Ba2SrTi3O9 (Amm2) by DFT-PBE (remark: doubtful: it includes the strain energy of another functional's geometry) => formation energy from the elements -3.08 eV per atom
Pr3ZnC (Pm-3m) by SevenNet-l3i5 (machine-learned potential) => formation energy from the elements -0.11 eV per atom
melilite-type Ca2CoSi2O7 by PBE+U => formation energy from the elements -3.08 eV per atom
Au2BiSn (P-6m2) by rSCAN => formation energy from the elements -0.05 eV per atom
HgAlInS2Se2 (C2) by SevenNet-l3i5 (machine-learned potential) => formation energy from the elements -0.61 eV per atom
CuGaSeTe (I4mm) by PBEsol+D3(BJ) (remark: doubtful: it includes the strain energy of another functional's geometry) => formation energy from the elements -0.12 eV per atom
GdFe2Ni6Si3 (C2/c) by PBE+U => formation energy from the elements -0.50 eV per atom
TiSiO4 (Cmmm) by SevenNet-l3i5 (machine-learned potential) => formation energy from the elements -2.77 eV per atom
Ge2C (Imma) by PET-OMAD-S (machine-learned potential) => formation energy from the elements 0.51 eV per atom
CsW2O6 (Fd-3m) by DFT-PBE => formation energy from the elements -2.17 eV per atom
hexagonal WO3 (P6/mmm) by RPBE (remark: doubtful: it includes the strain energy of another functional's geometry) => formation energy from the elements -1.97 eV per atom [measured: WO3 (monoclinic, P21/c): formation enthalpy -842.7 kJ/mol, or -2.184 eV/atom (298 K)]
ScAlAs2 (I41/amd) by DFT (r2SCAN) (remark: doubtful: it includes the strain energy of another functional's geometry) => formation energy from the elements -0.85 eV per atom
PbZnSe2 (P3m1) by LAK (remark: doubtful: it includes the strain energy of another functional's geometry) => formation energy from the elements -0.65 eV per atom
Ga3Al2As2Sb3 (Imm2) by DFT-PBE (remark: doubtful: it includes the strain energy of another functional's geometry) => formation energy from the elements -0.22 eV per atom
Mo3Si3C5 (Cm) by r2SCAN+rVV10 (remark: doubtful: it includes the strain energy of another functional's geometry) => formation energy from the elements 0.37 eV per atom
Na2MgGeO4 (Pmm2) by MACE-MPA-0 (machine-learned potential) => formation energy from the elements -1.93 eV per atom